Task: estimate the DD-PBE0 on HSE06 geometries result for Sb on N's site in wurtzite AlN (P63mc) (charge -1, spin 1/2, about Cs symmetry, nucleus: Al with 4 N at 1.86 to 1.90 Å, 4.92 Å from the atom with the most spin, mean of 2 alike) (remark: the sign means little, as η is near 1).
Answer: quadrupole coupling eQVzz/h of ²⁷Al -2.41 MHz